Computed values

Compound; System; Theory; Remark; Result
SnCl₄ on hydroxylated monoclinic HfO₂(-111) with 2.3 terminal and 2.3 bridging OH per nm²; adsorbed without dissociation, 0.76/nm²; RPBE-D3//r2SCAN+rVV10; "not checked against measurements; a bond of the surface opens"; E_ads (negative for stable adsorption) -1.51 eV
atomic N adsorbed on amorphous SiO2 with 2.1 OSiMe3 and 2.1 OH per nm²; areal density of adsorbates: 0.69 nm⁻²; r2SCAN+rVV10; "not checked against measurements; distant slab atoms move, so it may depend on the cell's size; one small patch, and a learned potential made the glass; the surface is metastable, as it has a lower form; at best metastable, as a reacted form is lower in r2SCAN+rVV10; a bond of the surface opens"; "E_ads (negative for stable adsorption) -1.16 eV; adsorption energy relative to ½ N₂ 3.64 eV"
Si(nPr)Cl3 adsorbed on hydroxylated α-Al2O3(0001), with 15.3 bridging OH per nm²; coverage 0.73 per nm², intact; rev-vdW-DF2//r2SCAN+rVV10; not checked against measurements; E_ads (negative for stable adsorption) -0.63 eV
SiH3(NMe2) adsorbed on hydroxylated anatase TiO2(001), with 4.7 terminal OH per nm²; coverage 0.78 per nm², intact; HSE06-D3//r2SCAN+rVV10; "not checked against measurements; the real surface's reconstruction is left out"; E_ads (negative for stable adsorption) -1.09 eV
CH3F adsorbed on Si(100)-(2×1), with one Cl on each dimer atom; coverage 0.85 per nm², intact; HSE06-D3//r2SCAN+rVV10; not checked against measurements; E_ads (negative for stable adsorption) -0.15 eV
AlCl₃ on Mo(110) bearing a (2×1) half layer of O at threefold sites; adsorbed without dissociation, 0.89/nm²; r2SCAN+rVV10; "not checked against measurements; counts from the monomer, though the vapour can be largely dimers; at best metastable, as a reacted form is lower in r2SCAN+rVV10"; E_ads (negative for stable adsorption) -2.22 eV
Ru(cymene)(tmm) adsorbed on Ru(0001); cymene: p-cymene, tmm: trimethylenemethane; optB88-vdW//rev-vdW-DF2; the same calculation in rev-vdW-DF2 missed its lab check; "adsorption energy (negative values indicate binding) -1.74 eV; ΔEf (vs. Ru(s), CH₄(g), H₂(g)) 12.58 eV"